Calculated properties

| formula | space group | method | net magnetic moment [μB per atom] |
|---|---|---|---|
| V<sub>8</sub>Fe<sub>11</sub>O<sub>30</sub> | P-1, triclinic | r2SCAN+U | 0.5 |